Computed values

- SiO2-on-silicon system with (001) substrate orientation, regular Si-Si bond with added H (charge -1; 0.3 Å into the amorphous SiO2 from the interface; nearest its centre are Si at 1.4 Å, Si at 1.8 Å and O at 1.9 Å) in a stack: PBEsol on HSE06 geometries (remark: atoms' shifts narrowly missed their lab check; one small model of the interface; the passivant doesn't stay bonded at the defect) initial-state Si 2p binding energy shift due to the defect, for a single atom 2.9 Å from the defect centre -0.82 eV, initial-state O 1s binding energy shift due to the defect, for a single atom 2.9 Å from the defect centre -0.35 eV, initial-state Si 2p binding energy shift due to the defect, for a single atom 3.0 Å from the defect centre -0.26 eV, initial-state O 1s binding energy shift due to the defect, for a single atom 3.4 Å from the defect centre -0.27 eV, initial-state Si 2p binding energy shift due to the defect, for a single atom 3.6 Å from the defect centre -0.35 eV, initial-state O 1s binding energy shift due to the defect, for a single atom 3.7 Å from the defect centre -0.90 eV
- non-crystalline In-Ga oxide of metal composition In:Ga = 3:1, In atom (bonded to 5 O; to 6 O without the defect; 2.45 Å from the defect) at an O vacancy holding one H (charge -1; as H on metal; the missing O was bonded to 3 In and 1 Ga; nearest metals Ga at 1.7 Å, In at 1.9 Å, In at 2.4 Å, In at 2.5 Å and In at 3.6 Å): HSE06 on r2SCAN geometries (remark: such values missed their lab check, which had only other elements; a learned potential made the glass; it may ionize in a larger cell; metals trap two of the electrons, and in HSE06 such forms are almost never as stable as charge +1) ¹¹⁵In C_Q 330 MHz
- amorphous In-Zn oxide (In:Zn = 1:3), In atom (bonded to 6 O; 3.49 Å from the defect) at interstitial H (charge -1; as H on metal; nearest metals Zn at 1.7 Å, Zn at 1.8 Å, Zn at 2.4 Å, Zn at 3.0 Å and Zn at 3.3 Å): LAK on r2SCAN geometries (remark: such values missed their lab check, which had only other elements; a learned potential made the glass; it may ionize in a larger cell; usually not the lowest form at this charge; the sign means little, as η is near 1) ¹¹⁵In C_Q 334 MHz
- reaction Ni(tmeda)Cl2* + Si* → Ni(tmeda)Cl* + SiCl* on Ni/Si-terminated NiSi(010) (axes b < a < c), tmeda: tetramethylethylenediamine: rev-vdW-DF2 (remark: this method puts whole depositions too far uphill) reaction energy E_rxn, non-interacting separate adsorbates -0.73 eV